Computed values

At the RPBE//rev-vdW-DF2 level, the reaction Mo(N(CH3)2)4(g) + 5/2 N2H4(g) → MoN(s) + 8 HCN(g) + 13 H2(g) (remark: this method missed its lab check, putting depositions too far uphill) shows an electronic energy change of the reaction, ΔE of 10.00 eV, a reaction free energy at 200 °C with each gas at 1 bar of -4.57 eV, a reaction free energy at 300 °C with each gas at 1 bar of -6.92 eV and a reaction free energy at 400 °C with each gas at 1 bar of -9.30 eV. According to RPBE//rev-vdW-DF2, the reaction Cu(P(CH3)3)Cp(g) + 1/2 CH3CH2OH(g) → Cu(s) + CpH(g) + P(CH3)3(g) + 1/2 CH3CHO(g) (remark: this method missed its lab check, putting depositions too far uphill) has an electronic energy change of the reaction, ΔE of 0.02 eV, a reaction free energy at 200 °C with each gas at 1 bar of -0.74 eV, a reaction free energy at 300 °C with each gas at 1 bar of -0.87 eV and a reaction free energy at 400 °C with each gas at 1 bar of -1.00 eV. According to rev-vdW-DF2, the reaction Pt(acac)2(g) → Pt(s) + 9/2 C(s) + 2 CO2(g) + 7/2 CH4(g) (acac: acetylacetonate) (remark: this method missed its lab check, putting depositions too far uphill) has an electronic energy change of the reaction, ΔE of -3.86 eV, a reaction free energy at 200 °C with each gas at 1 bar of -6.95 eV, a reaction free energy at 300 °C with each gas at 1 bar of -7.52 eV and a reaction free energy at 400 °C with each gas at 1 bar of -8.09 eV. At the RPBE//rev-vdW-DF2 level, the reaction W(C6H6)2(g) + 12/17 (CH3)3CNH2(g) → W(s) + 42/17 chd(g) + 6/17 N2(g) (chd: 1,3-cyclohexadiene) (remark: this method missed its lab check, putting depositions too far uphill) shows an electronic energy change of the reaction, ΔE of -0.72 eV, a reaction free energy at 200 °C with each gas at 1 bar of -1.68 eV, a reaction free energy at 300 °C with each gas at 1 bar of -1.87 eV and a reaction free energy at 400 °C with each gas at 1 bar of -2.06 eV. At the rev-vdW-DF2 level, the reaction Mo(PhMe)2(g) + 6 H2(g) → Mo(s) + 7 C2H4(g) (remark: this method missed its lab check, putting depositions too far uphill) shows an electronic energy change of the reaction, ΔE of 1.36 eV, a reaction free energy at 200 °C with each gas at 1 bar of 0.84 eV, a reaction free energy at 300 °C with each gas at 1 bar of 0.58 eV and a reaction free energy at 400 °C with each gas at 1 bar of 0.35 eV. According to RPBE//rev-vdW-DF2, the reaction Ru(dmpd)2(g) + 3 HCHO(g) → Ru(s) + 2 CH3CCH(g) + 4 C2H2(g) + 3 CO(g) + 6 H2(g) (dmpd: 2,4-dimethylpentadienyl) (remark: this method missed its lab check, putting depositions too far uphill) has an electronic energy change of the reaction, ΔE of 12.89 eV, a reaction free energy at 200 °C with each gas at 1 bar of 3.34 eV, a reaction free energy at 300 °C with each gas at 1 bar of 1.69 eV and a reaction free energy at 400 °C with each gas at 1 bar of 0.03 eV. At the rev-vdW-DF2 level, the reaction Mo((CH3)3CN)2(N(CH3)2)2(g) + 2 SiH3N(CH3)2(g) → MoSi2(s) + 2 CH3C(CH2)CH3(g) + 2 CH3NCH2(g) + 4 HCN(g) + 9 H2(g) (remark: this method missed its lab check, putting depositions too far uphill) shows an electronic energy change of the reaction, ΔE of 10.07 eV, a reaction free energy at 200 °C with each gas at 1 bar of -0.94 eV, a reaction free energy at 300 °C with each gas at 1 bar of -2.83 eV and a reaction free energy at 400 °C with each gas at 1 bar of -4.74 eV. At the optB88-vdW//rev-vdW-DF2 level, the reaction ZrCpCl3(g) + 2 SiH3N(CH3)2(g) → ZrSi2(s) + CpH(g) + 2 CH3NCH2(g) + 2 H2(g) + 3 HCl(g) (remark: this method missed its lab check, putting depositions too far uphill) shows an electronic energy change of the reaction, ΔE of 6.65 eV, a reaction free energy at 200 °C with each gas at 1 bar of 3.24 eV, a reaction free energy at 300 °C with each gas at 1 bar of 2.62 eV and a reaction free energy at 400 °C with each gas at 1 bar of 1.99 eV.